Simulation summary

When tetragonal perovskite TiPbO₃ is calculated with DFT (PBE), the bulk modulus B is 64 GPa. When TiPbO3 (P4mm) is measured, the bulk modulus is 85.7 GPa (tetragonal perovskite, X-ray diffraction).